Calculations on GaAlPt4Fe4 in P2/m, monoclinic with LDA (remark: doubtful: it includes the strain energy of another functional's geometry) yield a Fe2Pt2Al–Fe2Pt2Ga mixing energy (C2/m endmembers as reference) of -1.411 meV per atom.